| compound | case | theory | remark | TS energy vs. isolated neutral passivated site + H2O(g) [eV] |
|---|---|---|---|---|
| unsaturated bond on a Ga atom bonded to three N atoms, close to the interface of SiO2 on the polar faces of Al0.25Ga0.75N | 0.6 Å into the Al0.25Ga0.75N from interface 1, the metal face, (0001), of Al0.25Ga0.75N against SiO2, total charge 0, reaction: among the atoms of Ga-Cl + H2O, a step that breaks Al-Cl and forms Al-O | RPBE | one path at one site in one model; a more direct path may be much lower; may include a change elsewhere in the stack; not checked against measurements | 1.19 |